CsCl-type MgAu, under uniaxial strain of +3.6% in the [001] direction, other dimensions fixed / DFT (PBE) / mean density of states in a window of roughly ±0.2 eV centred on E$_{F}$: 0.293 states/eV per atom / average v$_{F}$: 13.27 10⁵ m/s / E$_{strained}$ − E$_{unstrained}$: 7.456 meV/atom / uniaxial stress (tension positive): 3.560 GPa
alpha-GeTe [R3m], +2% biaxial strain in the (0001) plane, other dimensions held / DFT (PBEsol) (remark: without LO-TO splitting) / highest Γ-point phonon frequency: 116 cm⁻¹; vs measured: unstrained GeTe (rhombohedral, R3m): highest zone-centre phonon = 122 cm⁻¹ (A1 mode, Raman)
monoclinic ordered HgS$_{0.5}$Se$_{0.5}$ [Cm] / DFT (r2SCAN) / V/N: 27.9 Å³ per atom
wurtzite Si$_{0.5}$Ge$_{0.5}$, (0001) in-plane biaxial strain of +3% / PET-OMat-S (machine-learned potential) / E$_{strained}$ − E$_{unstrained}$: 20.95 meV/atom / avg. in-plane stress (+ = tension): 4.798 GPa